Simulation summary

HfSe3, sheet; r²SCAN; lattice parameter a: 3.744 angstrom; b-axis length: 5.456 angstrom; separation of the outermost nuclei along the surface normal: 6.165 angstrom
Zr6NbRh5 in Immm, No. 71; r²SCAN; lattice parameter a: 4.636 angstrom; b-axis length: 6.685 angstrom; cell length c: 13.87 angstrom; D_calc: 8.922 g/cm³; average nearest-neighbor distance ⟨d_NN⟩: 2.834 angstrom; smallest interatomic separation: 2.821 angstrom
LiZnSc4Ni2 in P4/mmm, No. 123; r²SCAN; lattice parameter a: 3.222 angstrom; cell length c: 6.698 angstrom; D_calc: 4.411 g/cm³; average nearest-neighbor distance ⟨d_NN⟩: 2.786 angstrom; average distance from Li to its 12 nearest neighbors: 3.020 angstrom; average distance from Zn to its 12 nearest neighbors: 3.020 angstrom
Ca2TiIr3 in P63/mmc, No. 194; PBEsol; lattice parameter a: 5.551 angstrom; cell length c: 7.965 angstrom
Cu3AlS4 in I-42m, Cl substituting for S, 1 in 16; r²SCAN; lattice parameter a: 5.237 angstrom; cell length c: 10.59 angstrom; avg. dopant–NN distance (4 neighbors): 2.567 angstrom; relative variation of the volume per atom: 1.371 %
AgGaTe2 in P-4m2, No. 115; r²SCAN; lattice parameter a: 4.334 angstrom; cell length c: 6.533 angstrom; D_calc: 5.856 g/cm³; average nearest-neighbor distance ⟨d_NN⟩: 2.691 angstrom; average distance from Te to its 4 nearest neighbors: 2.714 angstrom [expt.: AgGaTe2 (chalcopyrite, I-42d): density 6.05 g/cm³ (X-ray)]
Mg2RhCoSb2 in C2/c, No. 15, substitutional lead on the antimony site (Pb_Sb), sublattice concentration 1/8; r²SCAN; lattice parameter a: 8.572 angstrom; b-axis length: 12.44 angstrom; cell length c: 6.023 angstrom; avg. dopant–NN distance (10 neighbors): 2.941 angstrom; relative variation of the volume per atom: 0.631 %
CsKNa2SeTe in P4mm; PBEsol; lattice parameter a: 4.946 angstrom; cell length c: 8.256 angstrom; D_calc: 3.491 g/cm³; average nearest-neighbor distance ⟨d_NN⟩: 3.212 angstrom; average distance from K to its 9 nearest neighbors: 3.760 angstrom; average distance from Cs to its 9 nearest neighbors: 3.674 angstrom
rock salt CeN; r²SCAN; lattice parameter a: 5.037 angstrom; D_calc: 8.013 g/cm³; average nearest-neighbor distance ⟨d_NN⟩: 2.518 angstrom; smallest interatomic separation: 2.518 angstrom [expt.: a = 5.01 Å (NaCl type, structure type probable), density 8.09 g/cm³ (X-ray density)]
In4Ga4As5Sb3 in Amm2, No. 38, substitutional lead on the indium site (Pb_In) (next to 3 As and 1 Sb), 12.5% Pb substitution; r²SCAN; lattice parameter a: 4.311 angstrom; b-axis length: 8.599 angstrom; cell length c: 24.40 angstrom; avg. dopant–NN distance (4 neighbors): 2.805 angstrom; relative variation of the volume per atom: 1.395 %
In3Ga3B2As8 in Pm, No. 6, substitutional lead on the indium site (Pb_In) (site 2 of 3), sublattice concentration 1/6; r²SCAN; lattice parameter a: 6.972 angstrom; b-axis length: 3.968 angstrom; cell length c: 13.20 angstrom; avg. dopant–NN distance (4 neighbors): 2.725 angstrom; relative variation of the volume per atom: 1.294 %
ScGa4AlN6 in P3m1, No. 156; HSE06; lattice parameter a: 3.218 angstrom; cell length c: 15.66 angstrom
Sn2HgSe3 in C2/c, No. 15, substitutional tellurium on the selenium site (Te_Se) (4-fold site), sublattice concentration 1/12; PBEsol; lattice parameter a: 6.109 angstrom; b-axis length: 14.11 angstrom; cell length c: 16.75 angstrom; avg. dopant–NN distance (4 neighbors): 2.967 angstrom; relative variation of the volume per atom: 1.577 %
wolframite-type ScTaO4 in P2/c, Ce substituting for Sc, 1 in 4; PBEsol; lattice parameter a: 4.909 angstrom; b-axis length: 5.667 angstrom; cell length c: 5.178 angstrom; avg. dopant–NN distance (6 neighbors): 2.321 angstrom; relative variation of the volume per atom: 3.813 %
Mg8Bi in I4/mmm, No. 139; r²SCAN; lattice parameter a: 9.756 angstrom; cell length c: 4.429 angstrom; D_calc: 3.178 g/cm³; average nearest-neighbor distance ⟨d_NN⟩: 3.145 angstrom; smallest interatomic separation: 3.114 angstrom
fergusonite YNbO4, substitutional antimony on the yttrium site (Sb_Y), sublattice concentration 1/4; HSE06; lattice parameter a: 6.995 angstrom; b-axis length: 11.01 angstrom; cell length c: 5.026 angstrom; avg. dopant–NN distance (8 neighbors): 2.441 angstrom; relative variation of the volume per atom: 1.002 %
Ag2HgGeS2Se2 in C2, Au substituting for Hg, 1 in 4; r²SCAN; lattice parameter a: 13.04 angstrom; b-axis length: 5.762 angstrom; cell length c: 5.784 angstrom; avg. dopant–NN distance (4 neighbors): 2.545 angstrom; relative variation of the volume per atom: -0.822 %
Y3PTe2 in P-3m1, No. 164; r²SCAN; lattice parameter a: 4.189 angstrom; cell length c: 10.70 angstrom; D_calc: 5.649 g/cm³; average nearest-neighbor distance ⟨d_NN⟩: 2.937 angstrom; smallest interatomic separation: 2.809 angstrom
Cd3Zn4Se7 in R3, No. 146, substitutional copper on the cadmium site (Cu_Cd), sublattice concentration 1/6; r²SCAN; lattice parameter a: 10.85 angstrom; cell length c: 10.10 angstrom; avg. dopant–NN distance (4 neighbors): 2.425 angstrom; relative variation of the volume per atom: -2.349 %
Cs2Ag2TiS4 in P42/mcm, No. 132, substitutional zirconium on the titanium site (Zr_Ti), sublattice concentration 1/4; r²SCAN; lattice parameter a: 6.084 angstrom; cell length c: 13.85 angstrom; avg. dopant–NN distance (4 neighbors): 2.422 angstrom; relative variation of the volume per atom: 1.216 %
ScPdNi2 in P4/mmm, No. 123, substitutional silver on the palladium site (Ag_Pd), sublattice concentration 1/8; PBEsol; lattice parameter a: 3.791 angstrom; cell length c: 3.714 angstrom; avg. dopant–NN distance (12 neighbors): 2.683 angstrom; relative variation of the volume per atom: 0.478 %
Ti4Cr2C3N3 in P3m1, No. 156; PBEsol; lattice parameter a: 2.993 angstrom; cell length c: 14.31 angstrom
BaCaZn2Ga2 in P-3m1, No. 164, substitutional cadmium on the gallium site (Cd_Ga), sublattice concentration 1/8; r²SCAN; lattice parameter a: 4.605 angstrom; cell length c: 8.025 angstrom; avg. dopant–NN distance (3 neighbors): 2.754 angstrom; relative variation of the volume per atom: 1.411 %
SnPtS2Te2 in Imm2, No. 44, substitutional bismuth on the tellurium site (Bi_Te) (next to 2 Pt and 1 Sn), sublattice concentration 1/8; r²SCAN; lattice parameter a: 7.576 angstrom; b-axis length: 7.965 angstrom; cell length c: 10.63 angstrom; avg. dopant–NN distance (3 neighbors): 2.818 angstrom; relative variation of the volume per atom: 0.156 %